Computed values

When the solute element Mo at the (111)-oriented free surface of Rh (Fm-3m, #225) (close-packed B step (triangular riser) of the non-reconstructed (332) vicinal face, 12.3 Å terrace width, Mo line density 1 per 8.0 Å of step) is calculated with RPBE on rescaled PBEsol geometries (remark: the same calculation in r2SCAN+rVV10 missed its lab check; a single point with large forces left, so relaxing it would change the energy), the E_terrace − E_step (total energies at the most stable site of each kind, positive if the step is preferred) is 0.48 eV, the change in step line energy upon Mo segregation from the terrace to the step edge is -59 meV/Å, the log10 of the step-to-terrace site occupancy ratio (most stable site of each, dilute Boltzmann estimate at 25 °C) is 8.1, the log10 of the step-to-terrace site occupancy ratio (most stable site of each, dilute Boltzmann estimate at 200 °C) is 5.1 and the log10 of the step-to-terrace site occupancy ratio (most stable site of each, dilute Boltzmann estimate at 400 °C) is 3.6.
We ran r2SCAN+rVV10 on rescaled PBEsol geometries on the C adatom on the (111) surface of Ir (Fm-3m, #225) (close-packed B step (triangular riser) of the non-reconstructed (332) vicinal face, 12.5 Å terrace width, C line density 1 per 8.1 Å of step) (remark: this method missed its lab check) and found that its E_terrace − E_step (total energies at the most stable site of each kind, positive if the step is preferred) is 0.13 eV, its change in step line energy upon C segregation from the terrace to the step edge is -16 meV/Å, its log10 of the step-to-terrace site occupancy ratio (most stable site of each, dilute Boltzmann estimate at 25 °C) is 2.2, its log10 of the step-to-terrace site occupancy ratio (most stable site of each, dilute Boltzmann estimate at 200 °C) is 1.4 and its log10 of the step-to-terrace site occupancy ratio (most stable site of each, dilute Boltzmann estimate at 400 °C) is 1.0.